{"compound": "amorphous Al2O3 with 7.2 F per nm²", "system": "surface Al atom (bonded to 4 O and F, and to N of the adsorbate; 1.7 Å below the adsorbate-free surface's top heavy atom) beside intact adsorbed aniline, coverage 0.90 per nm²", "method": "HSE06 ΔSCF on r²SCAN+rVV10 geometries", "remark": "its lab check passed, but had no case like this; one small patch, and a learned potential made the glass; the surface is metastable, as it has a lower form; a bond of the surface opens", "ΔBE(Al 2p3/2) vs. the substrate peak [eV]": 0.31}